Task: estimate the GGA-PBEsol result for SnGeSb4S8 in Cm (on the lattice of SnGeSb4Se8).
Answer: average nearest-neighbor distance ⟨dNN⟩ 2.495 angstrom and avg. 1NN shell distance (S site) 2.789 angstrom

Q: What does GGA-PBE give for InPd in Pm-3m, No. 221 (+3% (001) biaxial strain, out-of-plane dimension fixed)?
A: The average nearest-neighbor distance ⟨dNN⟩ is 2.920 angstrom, the distance from indium to the closest atom in its first coordination shell is 2.920 angstrom and the longest In bond length in the first coordination shell is 2.920 angstrom.

Q: What does GGA-PBEsol give for strontium digallide in P6/mmm, No. 191 (fixed CaGa2 cell)?
A: The average nearest-neighbor distance ⟨dNN⟩ is 2.727 angstrom and the average of the 12 shortest interatomic distances from the Sr site is 3.182 angstrom.

Task: estimate the GGA-PBE result for NiCo2Fe3 in P4/mmm, No. 123 (+3% (001) biaxial strain, out-of-plane dimension fixed).
Answer: average nearest-neighbor distance ⟨dNN⟩ 2.507 angstrom, distance from cobalt to the closest atom in its first coordination shell 2.500 angstrom and longest Co bond length in the first coordination shell 2.952 angstrom

Q: What does GGA-PBE give for a sheet of NbWSe4 (+1% biaxial strain in its plane)?
A: The average nearest-neighbor distance ⟨dNN⟩ is 2.568 angstrom, the thickness between the outermost atoms is 3.383 angstrom, the distance from tungsten to the closest atom in its first coordination shell is 2.553 angstrom and the longest W bond length in the first coordination shell is 2.578 angstrom.

Q: What does r²SCAN give for InGa5N6 in Cm (on the lattice of InAl5N6)?
A: The average nearest-neighbor distance ⟨dNN⟩ is 1.913 angstrom and the average of the 4 shortest interatomic distances from the Ga site is 1.913 angstrom.

Q: What does rev-vdW-DF2 give for MoTiTe4 in P-3m1, No. 164 (-3% (0001) biaxial strain, out-of-plane dimension fixed)?
A: The average nearest-neighbor distance ⟨dNN⟩ is 2.735 angstrom, the distance from molybdenum to the closest atom in its first coordination shell is 2.723 angstrom and the longest Mo bond length in the first coordination shell is 2.723 angstrom.

Task: estimate the GGA-PBEsol result for ordered Ga1.5Al1.5PN2 in Cm, No. 8 (fixed Ga3Al3As2N4 cell).
Answer: average nearest-neighbor distance ⟨dNN⟩ 2.020 angstrom and average of the 4 shortest interatomic distances from the P site 2.360 angstrom

Task: estimate the r²SCAN result for In2GaP3 in P3m1 (on the lattice of In2GaAs3).
Answer: average nearest-neighbor distance ⟨dNN⟩ 2.541 angstrom and average of the 4 shortest interatomic distances from the P site 2.586 angstrom

Task: estimate the r²SCAN result for ReMoS2Te2 in Imm2, No. 44 (+2% (010) biaxial strain, out-of-plane dimension fixed).
Answer: average nearest-neighbor distance ⟨dNN⟩ 2.507 angstrom, distance from rhenium to the closest atom in its first coordination shell 2.344 angstrom and longest Re bond length in the first coordination shell 2.354 angstrom

Q: What does GGA-PBE give for a 2D form of indium(II) telluride (strained +2% along both in-plane axes)?
A: The average nearest-neighbor distance ⟨dNN⟩ is 2.866 angstrom, the thickness between the outermost atoms is 5.514 angstrom, the distance from indium to the closest atom in its first coordination shell is 2.827 angstrom and the longest In bond length in the first coordination shell is 2.906 angstrom.

Q: What does GGA-PBEsol give for magnesium silicon arsenide in R-3m, No. 166 (+3% (0001) biaxial strain, out-of-plane dimension fixed)?
A: The average nearest-neighbor distance ⟨dNN⟩ is 2.646 angstrom, the distance from magnesium to the closest atom in its first coordination shell is 2.853 angstrom and the longest Mg bond length in the first coordination shell is 2.853 angstrom.

Q: What does GGA-PBEsol give for GeSnO4 in Cmmm (+3% uniaxial strain along [010], other dimensions held)?
A: The average nearest-neighbor distance ⟨dNN⟩ is 1.938 angstrom, the distance from tin to the closest atom in its first coordination shell is 2.031 angstrom and the longest Sn bond length in the first coordination shell is 2.150 angstrom.

Q: What does GGA-PBE give for HfMoP2 in Imm2 (-2.4% uniaxial strain along [001], other dimensions held)?
A: The average nearest-neighbor distance ⟨dNN⟩ is 2.491 angstrom, the distance from hafnium to the closest atom in its first coordination shell is 2.567 angstrom and the longest Hf bond length in the first coordination shell is 2.587 angstrom.

Q: What does GGA-PBE give for W5N6 in P63/mcm (on the lattice of Nb5N6)?
A: The average nearest-neighbor distance ⟨dNN⟩ is 2.151 angstrom and the average of the 6 shortest interatomic distances from the W site is 2.167 angstrom.

Q: What does GGA-PBEsol give for Ni6PtPd in P4/mmm, No. 123 ([001], [110] shear strain component = +1.12%)?
A: The average nearest-neighbor distance ⟨dNN⟩ is 2.531 angstrom, the distance from nickel to the closest atom in its first coordination shell is 2.531 angstrom and the longest Ni bond length in the first coordination shell is 2.553 angstrom.